Computed values

We ran r²SCAN on the recoil ejection of Mo from the surface of monolayer MoS2 (Mo recoil perpendicular to and away from the surface, site 1.56 Å below the outermost atom, 6 Mo–S surface bonds, cell area 1.40 nm², 0 K) (remark: not checked against measurements) and found that its neutral Mo removal energy at frozen geometry is 13.70 eV. We ran PBEsol on r2SCAN geometries on the recoil ejection of Mo from the surface of initially clean Mo(110) surface with H at a coverage of 10.7 × 10¹⁴ cm⁻² (θ = 0° kick along the outward normal to Mo, anchored by 10 Mo-Mo and 3 Mo-H bonds, 1.06 Å below the highest atom, 0.84 nm² cell, 0 K) (remark: the same calculation in r2SCAN missed its lab check on differences between elements' cohesive energies) and found that its neutral Mo removal energy at frozen geometry is 9.64 eV. When the recoil ejection of Cl from the surface of initially clean Al(111) surface with Cl at a coverage of 7.3 × 10¹⁴ cm⁻² (outward normal impulse on an outermost chlorine atom bound to 1 surface aluminum atom, 0.83 nm² simulation cell at 0 K) is calculated with r2SCAN+rVV10 on r2SCAN geometries (remark: the same calculation in r2SCAN missed its lab check on differences between elements' cohesive energies; may be of another electronic state than r2SCAN's), the neutral Cl removal energy at frozen geometry is 5.39 eV. When the recoil ejection of HfBr2 from the surface of (-111) facet of monoclinic HfO2, bare before replacement of O by 2 Br at 3.1 nm⁻² (HfBr2 incl. shared ligands, outward surface-normal kick, 4 Hf-O, 3 Br-Hf surface bonds, Hf 2.50 Å below the top atom, 1.31 nm² cell, 0 K) is calculated with PBEsol on r2SCAN geometries (remark: not checked against measurements), the frozen-fragment dissociation energy for loss of neutral HfBr2 is 18.70 eV. When the recoil ejection of O from the surface of rearranged form of fluorinated β-Ga2O3(010), with terminal F and bridging F (O recoil perpendicular to and away from the surface, site 1.75 Å below the outermost atom, 3 O–Ga surface bonds, cell area 1.37 nm², 0 K) is calculated with r²SCAN (remark: not checked against measurements), the neutral O removal energy at frozen geometry is 7.98 eV. When the recoil ejection of Zr from the surface of (-111) facet of monoclinic ZrO2, bare before replacement of O by 2 Cl at 3.0 nm⁻² (θ = 0° kick along the outward normal to Zr, anchored by 4 Zr-O and 2 Zr-Cl bonds, 2.35 Å below the highest atom, 1.33 nm² cell, 0 K) is calculated with PBEsol on r2SCAN geometries (remark: not checked against measurements; the free atom's calculated spin isn't the real one's), the neutral Zr removal energy at frozen geometry is 22.67 eV. When the recoil ejection of Cl from the surface of initially bare amorphous InGaZnO4, then modified (added HCl: 6.0 per nm²) (kick along the outward normal to the Cl atom, which has 1 Cl-Zn bond to the surface and lies 0.59 Å below the highest atom, 1.16 nm² cell at 0 K) is calculated with r²SCAN (remark: not checked against measurements; a learned potential made the glass), the neutral Cl removal energy at frozen geometry is 4.73 eV. We ran r2SCAN+rVV10 on r2SCAN geometries on the recoil ejection of Br from the surface of initially bare Cu(110), then modified (added Br: 2.8 per nm²) (kick along the outward normal to the Br atom, which has 2 Br-Cu bonds to the surface and is outermost, 0.72 nm² cell at 0 K) (remark: the same calculation in r2SCAN missed its lab check on differences between elements' cohesive energies) and found that its neutral Br removal energy at frozen geometry is 3.60 eV. We ran r2SCAN+rVV10 on r2SCAN geometries on the recoil ejection of Cl from the surface of initially bare TiN(100), with N replaced by 3 Cl at 2.8 per nm² (Cl recoil perpendicular to and away from the surface, site 1.02 Å below the outermost atom, 3 Cl–Ti surface bonds, cell area 0.71 nm², 0 K) (remark: not checked against measurements) and found that its neutral Cl removal energy at frozen geometry is 5.04 eV. When the recoil ejection of N from the surface of clean GaN(10-10) (N recoil perpendicular to and away from the surface, site 0.91 Å below the outermost atom, 4 N–Ga surface bonds, cell area 0.99 nm², 0 K) is calculated with HSE06 on r2SCAN geometries (remark: not checked against measurements), the neutral N removal energy at frozen geometry is 8.24 eV. We ran r2SCAN+rVV10 on r2SCAN geometries on the recoil ejection of Si from the surface of initially bare β-Si3N4(10-10), then modified (2 N replaced by 3 O: 3.0 per nm²) (kick along the outward normal to the Si atom, which has 2 Si-N and 2 Si-O bonds to the surface and lies 0.88 Å below the highest atom, 1.32 nm² cell at 0 K) (remark: not checked against measurements) and found that its neutral Si removal energy at frozen geometry is 17.18 eV. When the recoil ejection of O from the surface of initially bare cubic TaN(100), then modified (N replaced by O: 7.8 per nm²) (PKA: outermost O with 2 O–Ta bonds to the surface, direction: outward normal, cell: 0.77 nm², temperature: 0 K) is calculated with RPBE on r2SCAN geometries (remark: not checked against measurements), the neutral O removal energy at frozen geometry is 8.18 eV. We ran r2SCAN+rVV10 on r2SCAN geometries on the recoil ejection of Ta from the surface of pristine tantalum (100) surface (θ = 0° kick along the outward normal to the uppermost atom (Ta, 9 Ta-Ta bonds), 0.87 nm² cell, 0 K) (remark: the same calculation in r2SCAN missed its lab check on differences between elements' cohesive energies) and found that its neutral Ta removal energy at frozen geometry is 9.34 eV. We ran r2SCAN+rVV10 on r2SCAN geometries on the recoil ejection of Cl from the surface of Si0.5Ge0.5(100)-(2×1) with one H on each dimer atom, then H replaced by Cl at 0.8 per nm² (outward normal impulse on an outermost chlorine atom bound to 1 surface silicon atom, 1.22 nm² simulation cell at 0 K) (remark: not checked against measurements) and found that its neutral Cl removal energy at frozen geometry is 4.25 eV. We ran HSE06 on r2SCAN geometries on the recoil ejection of Zn(SH) from the surface of zinc-blende ZnS(110), with one H2S for each top Zn, a third of them split into SH and H (entire Zn(SH) fragment knocked perpendicularly away from the surface, initially held by 3 Zn–S bonds with its Zn atom 2.71 Å lower than the highest atom, lateral cell area 1.22 nm², 0 K) (remark: not checked against measurements) and found that its frozen-fragment dissociation energy for loss of neutral Zn(SH) is 4.99 eV. When the recoil ejection of GeF from the surface of fluorinated rutile GeO2(110), with 5.6 terminal F and 5.6 bridging F per nm² (outward normal kick, whole GeF moiety with shared ligands, anchored by 4 Ge-O, 1 Ge-F and 1 F-Ge bonds, Ge 1.96 Å below the highest atom, 1.07 nm² cell, 0 K) is calculated with RPBE on r2SCAN geometries (remark: not checked against measurements), the frozen-fragment dissociation energy for loss of neutral GeF is 10.51 eV.